DFT results

With PET-OMAD-S (machine-learned potential), we obtain for Ca1 Ir1 Pd1 (Imma, No. 74) a Voigt–Reuss–Hill shear modulus of 59.22 GPa, a VRH Young's modulus of 155.3 GPa, a VRH Poisson's ratio of 0.311, a longitudinal acoustic velocity (polycrystalline average) of 4.532 km/s, a transverse acoustic velocity v_T in polycrystalline form of 2.373 km/s and a θ_D^el of 302.5 K.
With SevenNet-l3i5 (machine-learned potential), we obtain for ordered Cd0.8Zn0.2S (I-4m2, No. 119) a Voigt–Reuss–Hill shear modulus of 16.66 GPa, a VRH Young's modulus of 45.48 GPa, an elastic constant C11 of 82.67 GPa, an elastic constant C12 of 34.30 GPa, an elastic constant C13 of 50.08 GPa and an elastic constant C33 of 73.48 GPa.